Computed values

MgZn7S6Se2 (P3m1); DFT (LDA) (remark: doubtful: it includes the strain energy of another functional's geometry); formation enthalpy -0.90 eV per atom
rock-salt TiN (Fm-3m); DFT (LDA); electronic DOS in a window of about ±0.2 eV centered on the Fermi energy 0.394 states/eV per atom; avg. Fermi velocity vF 7.426 10⁵ m/s
In2TeSe (R3m), -4.5% biaxial strain in the (0001) plane; PBE+D3(BJ) (remark: without LO-TO splitting); ω_max(Γ) 224 cm-1
InAl2Sb3 (P3m1), at 4.5 GPa; DFT (r2SCAN) (remark: without LO-TO splitting); ω_max(Γ) 350 cm-1